First-principles data

We ran PBE on substitutional Ni on the Fe site in filled skutterudite Fe4LaP12 (doped with 25% nickel) (remark: doubtful) and found that its density of states within about 0.4 eV of the Fermi energy is 0.224 states/eV per atom.

When Mo3NbS6Se6W2 [P-62m] is calculated with LDA (remark: doubtful), the density of states within about 0.4 eV of the Fermi energy is 0.197 states/eV per atom.